Computed values

| Compound | Space group | Case | Functional | Theoretical VBM–CBM gap [eV] |
|---|---|---|---|---|
| Hf2TiSi6 | C222 | - | AM05 | 0.0 |
| L10 VIr | - | +3.6% shear strain between [110] and [001] | HSE | 0.0 |
| PtNiTe4 | P2/m | - | HSE06+D3(BJ) | 0.0 |
| Co2GeS4 | I-42m | - | r²SCAN+rVV10 | 1.2 |